Compound, Symmetry, Theory, Result
B2Co5Mg2Sn, P4/mbm, DFT (r2SCAN), shortest Co–B bond length 2.02 Å; shortest Co–Sn bond length 2.58 Å; shortest Mg–B bond length 2.58 Å
La3Pt4Ga2, C2/m, DFT (r2SCAN), mean atoms-in-molecules (AIM) basin volume for La 22.1 Å^3; mean atoms-in-molecules (AIM) basin volume for Pt 25.1 Å^3; mean atoms-in-molecules (AIM) basin volume for Ga 17.1 Å^3